Calculated properties

Task: estimate the r²SCAN+D3(BJ) result for Zn substituting for Mg (next to 1 Ca and 11 Mg) in CaMg8 (space group I4/mmm) (1 in 24).
Answer: substitution energy E_sub 0.02 eV

Task: estimate the r2SCAN result for Y2Pt9Ag (space group P4/mmm).
Answer: mean density of states in a window of roughly ±0.4 eV centred on EF 0.750 states/eV per atom

Task: estimate the PBEsol result for a fcc Ni(1 1 0) slab (film 3.7 angstroms in thickness).
Answer: work function 4.58 eV
Experimentally, it has a work function of 5.04 eV (fcc, single crystal, (110) face, photoemission).

Task: estimate the PBEsol+U result for V substituting for Hf in Ba3Hf2O7 (space group I4/mmm) (1 in 4).
Answer: largest atomic spin magnetic moment 0.970 μ_B